Computed values

According to PBEsol on HSE06 geometries, the Cᵢ-Au_Si associate in Si-I (charge 0, spin 3/2, about Cs symmetry, nucleus: Si with 3 Si at 2.38 to 2.39 Å and 1 Au at 2.53 Å, 5.66 Å from the atom with the most spin) (remark: a state with opposed spins is lower; the ground state is unsure; not a gapped ground state in this method; rough, as it's sensitive to the k-mesh; the isotropic part lacks core polarization) has a Si-29 contact hyperfine constant of -6.27 MHz and an anisotropic ²⁹Si hyperfine constant b (A∥ = a + 2b) of -1.53 MHz.